formula & functional & length of the breaking C-F bond in the transition state [angstrom] & modulus of the imaginary harmonic frequency of the transition structure on a rigid slab [cm^-1] & net adsorbate charge at the transition state from Bader analysis [e] & zero-point energy correction to the forward activation energy [eV] \\
\hline
the reaction CF* → C* + F* on Ir(111) & rev-vdW-DF2 & 1.87 & 224 & -0.76 & -0.05 \\